First-principles data

Q: What does HSE06 give for In8AlGaP6Sb4 (C2) (+1.5% shear strain between [100] and [010])?
A: The theoretical VBM–CBM gap is 0.59 eV.

Task: estimate the HSE06 result for Cr3MnSe8 (R-3m, rhombohedral) (ε_biax = -4.5% in the (0001) plane).
Answer: theoretical VBM–CBM gap 0.00 eV